| crystal | space group | functional | V/N [Å3/atom] |
|---|---|---|---|
| Pb2 S2 Sn1 Te1 | P-3m1 | DFT-r2SCAN | 28.4 |